DFT results

LaYV₂O₈ (space group I4̄m2)
functional: DFT-LDA
ΔE_mix vs. I41/amd LaVO₄ and I41/amd YVO₄: 18.69 meV per atom